Computed values

compound	system	method	remark	IR band intensity per simulation cell (electric field along the surface normal) [km/mol]
α-cristobalite SiO2(101) surface with 4.9 single silanol groups per nm²	band of the C-H stretch of CH bonded to two C and Hf (5 modes per cell) at the reacting site after the step O-Hf(C5H5)(NMe2)(OH)* + H2O → O-Hf(C5H5)(OH)2* + HNMe2 (earlier: HfCp(NMe2)3 binds at O-H and loses NMe2 as HNMe2, then H2O replaces the grafted group's NMe2 with OH, releasing HNMe2), slab model with a cell area of 1.6 nm²	rev-vdW-DF2	not checked against measurements; the product may have lower forms	0.6